First-principles data

Within CHGNet 0.3.0 (machine-learned potential), Rh3Te4(001) surface (space group C2/m) (film 5.9 angstroms in thickness) is found to have a surface energy of 0.5 J/m².